DFT results

According to ωB97M-V//ωB97X-D3(BJ), gaseous TiH2⁺ (rearranged, cation of: titanium dihydride) has a ground-state spin multiplicity of 4.
According to ωB97M-V//ωB97X-D3(BJ), gaseous WCl5(C2H4)⁻ (anion of: pentachloro(ethylene)tungsten) has a ground-state spin multiplicity of 3.
According to ωB97M-V//PBE0-D3(BJ), gaseous Cu(iPr-fmd) (iPr-fmd: N,N'-diisopropylformamidinato) has a ground-state spin multiplicity of 1.
At the ωB97M-V//ωB97X-D3(BJ) level, gaseous OsO (name: osmium monoxide) (remark: a ground state's spin is unsure; spin-contaminated; lacks the spin-orbit correction) shows a ground-state spin multiplicity of 1.